crystal; symmetry; functional; remark; mixing enthalpy with respect to Pna21 BiInO₃ and Pna21 BiYO₃ [meV per atom]
Bi₄YIn₃O₁₂; P1; HSE06; doubtful: it includes the strain energy of another functional's geometry; 3.451